Calculated properties

* monoclinic Sr2CaMnO6 in Pm, no. 6: r2SCAN+U volume 13 Å^3/atom
* monoclinic Cs2YPu3O12 in C2/m, no. 12: DFT (r2SCAN) saturation magnetic polarisation J_s 0.17 T
* triclinic C30H22N2O2S4 in P-1, no. 2: r2SCAN+rVV10 formation energy from the elements -0.1 eV per atom
* BaPb2Cl6 in P-31m: r2SCAN+rVV10 Pb–Cl nearest-neighbor distance 2.89 Å, Ba–Cl nearest-neighbor distance 3.07 Å
* Ce3CuSnS7 in P63: DFT (r2SCAN) effective mass of electrons in the (001) plane 27 m_e, electron effective mass m_e* along the c direction 6.1 m_e
* orthorhombic Sr5Ca2Sn3N2 in Cmmm, no. 65: DFT (r2SCAN) colour parameter L* 69, CIELAB red-green coordinate a* -2, yellowness (b*) 0.00, C* (CIELAB color) 2
* tetragonal Rb2MgAt4 in I4/mmm, no. 139: r2SCAN + spin-orbit coupling valence-band spin-splitting energy 0.00 meV, k-linear spin-splitting coefficient of the valence band 0.00 eV Å, spin-splitting energy ΔE (CB) 0.00 meV, spin-splitting parameter α of the conduction band 0.00 eV Å
* Sr3Pt8Bi in R3m: DFT (r2SCAN) average Bader volume per Sr atom 16.4 Å^3, average Bader volume per Pt atom 20.7 Å^3, average Bader volume per Bi atom 22.7 Å^3
* CaFeAl4 in Pmma: DFT (r2SCAN) shear modulus μ 57.2 GPa, E 136 GPa, Poisson's coefficient ν 0.19, D_calc 3.17 g cm⁻³, bulk modulus −V(∂P/∂V) 72.6 GPa, universal anisotropy index A^U 0.65
* monoclinic K3IrBr6 in P21/c, no. 14: r2SCAN+rVV10 volume 31 Å^3/atom
* tetragonal RhPt2 in I4/mmm, no. 139: DFT (r2SCAN) magnetization M 0.7 μB per atom
* HfTaNb6 in Amm2: DFT (r2SCAN) hyperbolic bandwidth 0.00 eV, mean imaginary part of the interband dielectric function from 800 to 2500 nm 45
* Sn2Te3 in Pnma: r2SCAN+rVV10 average Bader volume per Sn atom 27.6 Å^3, average Bader volume per Te atom 38.0 Å^3
* Sr3NiIn3Ge2 in P-62m: DFT (r2SCAN) colour parameter L* 79, CIELAB red-green coordinate a* 1, yellowness (b*) 6, C* (CIELAB color) 6
* tetragonal Tm2Cu2In in P4/mbm, no. 127: DFT (r2SCAN) shear modulus μ 39.3 GPa, E 102 GPa, Poisson's coefficient ν 0.30, D_calc 9.62 g cm⁻³, bulk modulus −V(∂P/∂V) 83.2 GPa, universal anisotropy index A^U 0.33
* trigonal Y2Au2GeSi in P3m1, no. 156: DFT (r2SCAN) R at λ = 450 nm 49 %, R at λ = 550 nm 61 %, R at λ = 633 nm 63 %, R at λ = 650 nm 63 %